Simulation summary

Q: What does HSE06 ΔSCF on r2SCAN geometries give for Y on a lattice site (YGe) in diamond-cubic germanium (at the measured lattice, charge +1, atom: Ge with 4 Ge at 2.44 to 2.63 Å and 1 Y at 2.89 Å, 2.9 Å from the defect) (remark: such values missed their lab check; one k-point can split like atoms by about 0.3 eV)?
A: The core-level Ge 2p binding-energy shift (relative to the perfect crystal) is 0.27 eV.

Q: What does PBEsol ΔSCF on HSE06 geometries give for the mean line of the regular Ge atoms inside the amorphous GeO2 in a stack of GeO2 on Ge(110) (remark: one small model of the interface; includes this model's interface dipole)?
A: The core-level Ge 2p binding-energy shift (relative to the mean line inside the Ge) is 2.02 eV.